{"compound": "vanadium selenide (V2Se)", "space_group": "P4/nmm", "system": "Te-for-Se substitution, 1 in 8", "method": "HSE06+D3(BJ)", "electronic density of states near the Fermi level (within about 0.4 eV) [states/eV per atom]": 0.568}
{"compound": "TiNb2Ge2", "space_group": "P4/mbm", "method": "r2SCAN", "cell volume per atom [Å³/atom]": 16.4}
{"compound": "NbVMo3", "space_group": "Cmcm", "method": "SG4", "electronic density of states near the Fermi level (within about 0.2 eV) [states/eV per atom]": 0.563}
{"compound": "(100)-oriented BaCoTe2O8 surface", "space_group": "C2/m", "system": "8.4 Å film", "method": "r2SCAN", "electron affinity χ [eV]": 5.01}
{"compound": "TaRuCo2", "space_group": "I4/mmm", "system": "(100) surface, 5.5 Å film", "method": "HISS", "vacuum work function [eV]": 4.50}
{"compound": "lanthanum copper bismuth oxide (La3Cu2BiO8)", "space_group": "P4mm", "system": "Fe-for-Cu substitution (site 1 of 2), 1 in 4", "method": "PBEsol", "electronic density of states near the Fermi level (within about 0.4 eV) [states/eV per atom]": 0.141, "largest local magnetic moment (spin contribution) [μB]": 2.442}
{"compound": "magnesium lead tin sulfide (Mg2PbSnS4)", "space_group": "P2/m", "system": "neutral Mg vacancy (site 2 of 2), 32-atom cell", "method": "HSE06", "theoretical max. energy gap near E_F [eV]": 0.896, "theoretical energy separation between the highest filled and lowest empty states [eV]": 0.896}
{"compound": "Nb2W3Mo4", "space_group": "P-3m1", "system": "(11-20) surface, 8.9 Å film", "method": "HSE06", "electronic density of states near the Fermi level (within about 0.2 eV) [states/eV per atom]": 0.526}
{"compound": "Nb2WMo6 intermetallic", "space_group": "C2/m", "method": "HSEsol", "theoretical band gap E_g [eV]": 0.00}
{"compound": "iron aluminum germanide (FeAl6Ge2)", "space_group": "P-62m", "system": "(10-10) surface, 5.8 Å film", "method": "HSE06", "electronic density of states near the Fermi level (within about 0.2 eV) [states/eV per atom]": 0.241}
{"compound": "Cd5ZnS2Se4", "space_group": "P31m", "method": "r2SCAN-L", "remark": "doubtful: it includes the strain energy of another functional's geometry", "E_f [eV atom⁻¹]": -0.75}
{"compound": "Co4PdNi3 intermetallic", "space_group": "C2/m", "system": "(010) surface, 6.3 Å film", "method": "r2SCAN", "mean nearest-neighbor separation [Å]": 2.378, "extent of the slab's atomic coordinates along the surface normal [Å]": 5.325, "min. internuclear distance [Å]": 2.323}
{"compound": "rock-salt CdO", "system": "S-for-O substitution, 1 in 16", "method": "HSE06", "electronic density of states near the Fermi level (within about 0.4 eV) [states/eV per atom]": 0.011}
{"compound": "InAl3P2As2", "space_group": "P1", "system": "Sb-for-P substitution (next to 3 Al and 1 In), 1 in 12", "method": "r2SCAN", "cell parameter a [Å]": 4.032, "b-axis length [Å]": 6.989, "length of lattice vector c [Å]": 6.998, "average distance from the dopant site to its 4 nearest neighbors [Å]": 2.649, "change in cell volume per atom [%]": 1.452}
{"compound": "TiPd2", "space_group": "I4/mmm", "system": "Sn substituting for Ti, 1 in 9", "method": "PET-OMAD-S (machine-learned potential)", "energy of substitution [eV]": 0.20}
{"compound": "Pb7S5Se2", "space_group": "C2/m", "system": "Bi substituting for Pb (site 1 of 4), 1 in 21", "method": "r2SCAN", "energy of substitution [eV]": 1.32}